Calculations on Ta on In's site in zinc-blende InAs [F-43m] (charge +2) with DFT-r2SCAN (remark: the host's gap nearly or wholly closes in this functional) yield a Ta–As bond-stretching stiffness for each of the 4 As atoms closest to Ta of 8.9 eV/Å².